## orthorhombic Hf16Mg16PN31 [Fmm2, No. 42], (100) surface plane
r2SCAN results
surface energy: 1.28 J/m²

## ilmenite-type zinc tin trioxide [R-3, No. 148]
HSE06 results
volume: 11.4 Å³ per atom

## chalcopyrite CuBSe2
DD-r²SCANH with spin-orbit coupling results
calculated band gap: 2.37 eV

## tetragonal Cu2BaO4 [P4/mnc, No. 128]
r²SCAN+U results
calculated least direct gap: 1.87 eV

## W3TeSe5 [Cm]
r²SCAN+rVV10 results
density: 9.15 g/cm³
cohesive energy: 5.09 eV/atom

## cubic ScBiBa2O6 [Fm-3m, No. 225], (100) surface plane, against: water
band alignment in G0W0 (on r²SCAN's bands) results
remark: from the mean of two faces 1.6 eV apart; about 1.2 eV less on a face of like energy
margin for making hydrogen at pH 7 by G0W0: 1.82 eV

## CuMg2AlTe4 [I-4]
HSE06 results
calculated least direct gap: 2.57 eV

## orthorhombic Ir3K2Ge2As [Cmcm, No. 63], (010) surface plane
r2SCAN results
surface energy: 0.27 J/m²

## LuCdZn2As3 [P-3m1], (0001) surface
r2SCAN results
surface energy: 0.17 J/m²

## trigonal Be2Ti4C5 [P-3m1, No. 164]
r2SCAN results
shear modulus: 209 GPa
Young's modulus: 491 GPa

## orthorhombic ZnRh2Ca2 [Immm, No. 71]
r2SCAN results
volume: 20.0 Å³ per atom

## pyrochlore yttrium dititanate [Fd-3m, No. 227], Cl in an interstitial position
r²SCAN, against HSE06's band edges results
defect's donor level, below the conduction-band bottom: 3.15 eV
defect's acceptor level, above the valence-band top: 1.34 eV
defect's deepest level, from the nearer band edge: 1.34 eV

## Chevrel-phase Mo6ThS8
HSE06 results
calculated least direct gap: 1.56 eV
calculated band gap with spin-orbit coupling: 1.36 eV

## tetragonal Hf5Sb3 [I4/mcm, No. 140], elements: metals
r2SCAN results
energy of the cheapest swap of two unlike atoms: 3.47 eV

## triclinic AlSi2B4O6N4H [P1, No. 1]
r2SCAN results
calculated band gap: 4.19 eV

## monoclinic OsAlNF6 [C2/m, No. 12]
r²SCAN+rVV10 results
density: 4.32 g/cm³
energy above competing phases: 210 meV/atom
cohesive energy: 4.78 eV/atom